Calculated properties

With DFT (r2SCAN), we obtain for monoclinic Cs2Hg5 (C2/m, No. 12) a permittivity at 633 nm (ε1) of 2.6 and a permittivity at 633 nm (ε2) of 6.9.
With DFT (r2SCAN), we obtain for monoclinic YAu6In2 (C2/m, No. 12) an absorption of a small sphere in water (400 to 700 nm) of 16 μm²/μm³ and an absorption of a small sphere in water (700 to 1350 nm) of 3.3 μm²/μm³.